Computed values

AlH3(N(CH3)3) adsorbate on Pt(111) / detailed balance with unit sticking on r2SCAN+rVV10//rev-vdW-DF2 (remark: the same calculation in rev-vdW-DF2 missed its lab check on binding energies) / log10(k_des/s⁻¹) at 200 °C 9.0 / log10(k_des/s⁻¹) at 300 °C 10.1 / log10(k_des/s⁻¹) at 400 °C 10.9
Al(CH3)ClF adsorbed on the ZrAl3(110) surface, D0₂₃ structure, Al-terminated / detailed balance with unit sticking on RPBE//rev-vdW-DF2 (remark: the same calculation in rev-vdW-DF2 missed its lab check on binding energies) / log10(k_des/s⁻¹) at 200 °C 4.7 / log10(k_des/s⁻¹) at 300 °C 6.8 / log10(k_des/s⁻¹) at 400 °C 8.4
SiFI3* on TiSi2(131) (C54 phase, Si/Ti termination, cell with a < b < c) / detailed balance with unit sticking on optB88-vdW//rev-vdW-DF2 (remark: the same calculation in rev-vdW-DF2 missed its lab check on binding energies; an adsorbate has partly split; close to its periodic image, so may depend on the cell's size; some starts fell apart, so it may be short-lived) / log10(k_des/s⁻¹) at 200 °C -11.3 / log10(k_des/s⁻¹) at 300 °C -6.5 / log10(k_des/s⁻¹) at 400 °C -3.1
Al(CH2CHCH2)(C2H5)2 adsorbed on Al-terminated Ni2Al3(10-11) / detailed balance with unit sticking on r2SCAN+rVV10//rev-vdW-DF2 (remark: the same calculation in rev-vdW-DF2 missed its lab check on binding energies) / log10(k_des/s⁻¹) at 200 °C -7.1 / log10(k_des/s⁻¹) at 300 °C -2.6 / log10(k_des/s⁻¹) at 400 °C 0.6
Ir(EtCp)(chd) adsorbed on Ir(100), chd: 1,3-cyclohexadiene / detailed balance with unit sticking on r2SCAN+rVV10//rev-vdW-DF2 (remark: the same calculation in rev-vdW-DF2 missed its lab check on binding energies; an adsorbed state has a lower form, perhaps behind a barrier) / log10(k_des/s⁻¹) at 200 °C -2.9 / log10(k_des/s⁻¹) at 300 °C 0.7 / log10(k_des/s⁻¹) at 400 °C 3.2
Al(C2H5)2(hfac) adsorbed on Al/Cu-terminated θ-CuAl2(101), hfac: hexafluoroacetylacetonate / detailed balance with unit sticking on optB88-vdW//rev-vdW-DF2 (remark: the same calculation in rev-vdW-DF2 missed its lab check on binding energies) / log10(k_des/s⁻¹) at 200 °C -1.4 / log10(k_des/s⁻¹) at 300 °C 2.4 / log10(k_des/s⁻¹) at 400 °C 5.0
Al(CH3)2Cl adsorbed on Al/Cu-terminated η2-CuAl(001) (axes b < c < a) / detailed balance with unit sticking on rev-vdW-DF2 (remark: this method missed its lab check on binding energies) / log10(k_des/s⁻¹) at 200 °C 1.6 / log10(k_des/s⁻¹) at 300 °C 4.4 / log10(k_des/s⁻¹) at 400 °C 6.4
Si(CH3)3(OH)_ads on tungsten (110) / detailed balance with unit sticking on r2SCAN+rVV10//rev-vdW-DF2 (remark: the same calculation in rev-vdW-DF2 missed its lab check on binding energies) / log10(k_des/s⁻¹) at 200 °C 4.4 / log10(k_des/s⁻¹) at 300 °C 6.5 / log10(k_des/s⁻¹) at 400 °C 8.0
AlH3/NiAl(100) (Al-terminated) / detailed balance with unit sticking on rev-vdW-DF2 (remark: this method missed its lab check on binding energies) / log10(k_des/s⁻¹) at 200 °C -12.9 / log10(k_des/s⁻¹) at 300 °C -7.7 / log10(k_des/s⁻¹) at 400 °C -4.0
CH3CH2NH2 adsorbed on Co/Si-terminated CoSi2(110) / detailed balance with unit sticking on r2SCAN+rVV10//rev-vdW-DF2 (remark: the same calculation in rev-vdW-DF2 missed its lab check on binding energies) / log10(k_des/s⁻¹) at 200 °C 3.4 / log10(k_des/s⁻¹) at 300 °C 5.7 / log10(k_des/s⁻¹) at 400 °C 7.3
SiBr3CH3/Mo5Si3(110) (Si-terminated) / detailed balance with unit sticking on r2SCAN+rVV10//rev-vdW-DF2 (remark: the same calculation in rev-vdW-DF2 missed its lab check on binding energies; an adsorbed state has a lower form, perhaps behind a barrier) / log10(k_des/s⁻¹) at 200 °C 12.0 / log10(k_des/s⁻¹) at 300 °C 12.7 / log10(k_des/s⁻¹) at 400 °C 13.3